Simulation summary

B3LYP predicts that Cs2PdI2Br4 (space group I4/mmm) has a calculated max. energy gap near E_F of 1.886 eV and a calculated E_LUMO − E_HOMO of 1.886 eV.

r2SCAN meta-GGA predicts that the (110) surface of Sr5AgZn4 (space group P4/mmm) (5.4 Å film) has a surface formation energy of 0.52 J/m².

HSE06 hybrid DFT gives Ta₅W₃ (110) (space group P4/mmm) (9.1 Å film) (remark: doubtful: it includes the strain energy of another functional's geometry) a surface formation energy of 2.98 J/m².

r2SCAN meta-GGA predicts that HfZr₃NbN₅ (space group I4mm) has a cell volume per atom of 11.7 Å³/atom.